## the reaction MoNCl2* → MoNCl* + Cl* on Mo/N-terminated β-Mo2N(001)
optB88-vdW//rev-vdW-DF2 results
remark: the same calculation in rev-vdW-DF2 missed its lab check
barrier height from the adsorbed reactant to the transition state: 0.39 eV

## surface reaction RuO(ads) → Ru(ads) + O(ads) on Ru(10$\bar{1}$5)
r2SCAN+rVV10//rev-vdW-DF2 results
remark: the same calculation in rev-vdW-DF2 missed its lab check
barrier height from the adsorbed reactant to the transition state: 0.87 eV

## the reaction CH3Br* → CH3* + Br* on Si-terminated tetragonal MoSi2(112)
optB88-vdW//rev-vdW-DF2 results
remark: the same calculation in rev-vdW-DF2 missed its lab check
barrier height from the adsorbed reactant to the transition state: 0.50 eV
transition-state energy relative to the gas-phase reactant: 0.03 eV

## the reaction MoO2(acac)2* → MoO(acac)2* + O* on Mo(321), acac: acetylacetonate
RPBE//rev-vdW-DF2 results
remark: the barrier may be far too high, as the path may not begin at the reactant's lowest pose
barrier height from the adsorbed reactant to the transition state: 1.45 eV
transition-state energy relative to the gas-phase reactant: -1.83 eV

## the reaction SiOC(CF3)(CHC(CF3)(O))* → hfac* + Si* on Rh(111), hfac: hexafluoroacetylacetonate
RPBE//rev-vdW-DF2 results
barrier height from the adsorbed reactant to the transition state: 0.78 eV

## cyclo[CH(SiI$_{2}$)CHCHCHCH](a) → cyclo[CH(SiI)CHCHCHCH](a) + I(a) step on a NbSi$_{2}$(10$\bar{1}$2) slab with Si termination
optB88-vdW//rev-vdW-DF2 results
remark: the same calculation in rev-vdW-DF2 missed its lab check; a bond is so stretched that an adsorbate may be little more than its pieces
barrier height from the adsorbed reactant to the transition state: 0.15 eV

## the reaction Ru(acac)2* → Ru(CH3C(O)CC(CH3)O)(acac)* + H* on Al-terminated RuAl(100), acac: acetylacetonate
optB88-vdW//rev-vdW-DF2 results
remark: the same calculation in rev-vdW-DF2 missed its lab check; the barrier may be too low, as DFT didn't follow the whole path
barrier height from the adsorbed reactant to the transition state: 2.06 eV

## the reaction HCN* → CN* + H* on Si-terminated CoSi2(111)
rev-vdW-DF2 results
remark: this method missed its lab check
barrier height from the adsorbed reactant to the transition state: 1.19 eV
transition-state energy relative to the gas-phase reactant: -0.16 eV

## reaction Pt(MeCp)(CH3)3* → Pt(MeCp)(CH3)2* + CH3* on Si-terminated PtSi(011) (axes b < a < c)
optB88-vdW//rev-vdW-DF2 results
remark: the same calculation in rev-vdW-DF2 missed its lab check
barrier height from the adsorbed reactant to the transition state: 0.55 eV
transition-state energy relative to the gas-phase reactant: -0.57 eV

## HCOOH* → CHOH* + O* on Ir(111) precovered with 11.6 F/nm², simulation cell of 1.03 nm² in the surface plane
RPBE//rev-vdW-DF2 results
barrier height from the adsorbed reactant to the transition state: 2.05 eV
transition-state energy relative to the separately adsorbed products: 1.44 eV
change in apparent activation energy relative to the clean surface, both measured from the gas phase: 0.15 eV

## bond scission of adsorbed SiBr$_{2}$N(CH$_{3}$)$_{2}$ that gives N(CH$_{3}$)$_{2}$* and SiBr$_{2}$* on Si-terminated C54-type TiSi$_{2}$(111)
optB88-vdW//rev-vdW-DF2 results
remark: the same calculation in rev-vdW-DF2 missed its lab check
barrier height from the adsorbed reactant to the transition state: 0.64 eV

## dissociation of adsorbed CH$_{3}$CNCH$_{3}$ into adsorbed CH$_{3}$CNCH$_{2}$ and H on the Al/Ir-terminated IrAl(110) surface
rev-vdW-DF2 results
remark: this method missed its lab check; a stray imaginary mode, so a lower structure may lie near
barrier height from the adsorbed reactant to the transition state: 1.16 eV

## CH$_{3}$CH$_{2}$CH$_{2}$(a) → CH$_{3}$CH$_{2}$CH(a) + H(a) on the Si-terminated (111) face of NiSi$_{2}$
r2SCAN+rVV10//rev-vdW-DF2 results
remark: the same calculation in rev-vdW-DF2 missed its lab check
barrier height from the adsorbed reactant to the transition state: 1.88 eV

## ligand dissociation step Al(N(CH$_{3}$)$_{2}$)(C$_{2}$H$_{5}$)_ads → Al(C$_{2}$H$_{5}$)_ads + N(CH$_{3}$)$_{2}$_ads on the Al-terminated Al$_{3}$Ta(110) slab
RPBE//rev-vdW-DF2 results
barrier height from the adsorbed reactant to the transition state: 0.85 eV

## the reaction CH3NH2* → CH3* + NH2* on Si-terminated TiSi(210) (axes b < c < a)
RPBE//rev-vdW-DF2 results
barrier height from the adsorbed reactant to the transition state: 2.38 eV
transition-state energy relative to the gas-phase reactant: 1.59 eV

## dissociation of adsorbed Ti(CH$_{3}$)(NH$_{2}$)Cl$_{3}$ into adsorbed Ti(CH$_{3}$)(NH)Cl$_{3}$ and H on the N/Ti-terminated TiN(100) surface
rev-vdW-DF2 results
remark: this method missed its lab check
barrier height from the adsorbed reactant to the transition state: 1.35 eV

## the reaction CHCCHCO* → CCCHCO* + H* on Co(0001)
RPBE//rev-vdW-DF2 results
barrier height from the adsorbed reactant to the transition state: 1.12 eV
transition-state energy relative to the gas-phase reactant: -1.14 eV

## dissociation of adsorbed AlF$_{2}$ into adsorbed AlF and F on the Al/Ni-terminated NiAl(110) surface
RPBE//rev-vdW-DF2 results
barrier height from the adsorbed reactant to the transition state: 0.75 eV

## the reaction AlI4* → AlI3* + I* on Al-terminated γ-TiAl(110)
optB88-vdW//rev-vdW-DF2 results
remark: the same calculation in rev-vdW-DF2 missed its lab check; a reactant or product has no intact minimum
barrier height from the adsorbed reactant to the transition state: 0.01 eV

## dissociation of adsorbed SiHCH2CHCH2 into adsorbed SiCH2CHCH2 and an adsorbed H atom on Ni-terminated δ-Ni2Si(100) (axes b < a < c)
r2SCAN+rVV10//rev-vdW-DF2 results
remark: the same calculation in rev-vdW-DF2 missed its lab check
barrier height from the adsorbed reactant to the transition state: 0.28 eV

## splitting of an adsorbed C$_{2}$H$_{2}$ molecule into 2 CH adspecies on W(110)
rev-vdW-DF2 results
remark: this method missed its lab check
barrier height from the adsorbed reactant to the transition state: 1.08 eV
transition-state energy relative to the gas-phase reactant: -3.45 eV

## transfer of one Cl atom from adsorbed Al(Me-amd)Cl$_{2}$ to the Al/Sc-terminated Al$_{3}$Sc(111) surface to give adsorbed Al(Me-amd)Cl, Me-amd: N,N'-dimethylacetamidinate
r2SCAN+rVV10//rev-vdW-DF2 results
remark: the same calculation in rev-vdW-DF2 missed its lab check; a pose with a barely broken bond is lower; an earlier saddle may be higher; the top lies below the separated reactants or products
barrier height from the adsorbed reactant to the transition state: -0.05 eV

## elementary step *CCCC → 2 *C2 on the Ru/Si-terminated (110) facet of CsCl-structured RuSi
optB88-vdW//rev-vdW-DF2 results
remark: the same calculation in rev-vdW-DF2 missed its lab check; the surface itself rearranges
barrier height from the adsorbed reactant to the transition state: 1.15 eV

## elementary step Si$_{3}$H$_{8}$* + * → SiH$_{3}$SiH$_{2}$* + SiH$_{3}$* on Si-terminated Mo$_{3}$Si(110)
rev-vdW-DF2 results
remark: this method missed its lab check; an earlier saddle may be higher; it probably has a faster way to split
barrier height from the adsorbed reactant to the transition state: 0.46 eV
transition-state energy relative to the gas-phase reactant: -1.70 eV